First-principles data

[r2SCAN] Hf5ZrC5 in Cm, monoclinic: formation energy = -1.03 eV/atom
[r2SCAN] Ti2VPt5(211) slab in Ibam, orthorhombic: work function = 4.48 eV
[r2SCAN] Cu3InO6 in Cmmm, (110) surface (remark: may be polar): surface energy = 1.18 J/m2
[r2SCAN+U] orthorhombic perovskite calcium manganite, element: O, face: (0 1 0): energy of a vacancy of O in a face = 1.02 eV